DFT results

Cs6AuCuO2 (space group P-6m2) was studied in PBE+D3(BJ) (remark: doubtful: it includes the strain energy of another functional's geometry), where its formation energy equals -0.55 eV per atom.